Computed values

Task: estimate the LAK result for rhombohedral At2 Cd1 (R3̄m, No. 166).
Answer: conduction-band effective mass 0.14 m₀

Q: What does r²SCAN give for orthorhombic Ag3 P1 Te4(100) surface (Pmn2₁, No. 31) (film thickness 4.3 Å)?
A: The valence band maximum below the vacuum level is 4.80 eV.

Q: What does r2SCAN+D3(BJ)+SOC give for rhombohedral Ga6 Ge5 La3 Si1 (R3, No. 146) (remark: doubtful: it includes the strain energy of another functional's geometry)?
A: The ΔH_mix relative to LaGa₂Ge₂ (P3̄m1) and LaGa₂Si₂ (P3̄m1) is -0.376 meV/atom.

Q: What does r2SCAN+SOC give for S(C) in V₂GaC MAX phase (1 of 8 replaced) (remark: doubtful: it includes the strain energy of another functional's geometry)?
A: The ΔE_sub is 1.47 eV.

Task: estimate the r2SCAN-L result for monoclinic Cu1 La1 Sr1 Te3 (P2₁/m, No. 11) (remark: doubtful).
Answer: directional harmonic mean hole mass ⟨1/mh*⟩⁻¹ 0.817 m₀

Task: estimate the HSE06 result for a 2D sheet of Pt1 S2 Se2 Ta1.
Answer: density of states within about 0.4 eV of the Fermi energy 0.390 states/eV per atom

Q: What does r2SCAN+D3(BJ) give for Si(Sb) in stibioclaudetite (SbAsO₃) (P2₁/c, No. 14) (1 of 8 replaced)?
A: The cell spin magnetic moment is 1 μ_B and the maximum local spin moment is 0.143 μ_B.

Task: estimate the MACE-MPA-0 (machine-learned potential) result for a neutral Al vacancy (site 5 of 5) in InAl5Sb6 (Pm) (24-atom cell, from the pure elements).
Answer: formation energy 1.52 eV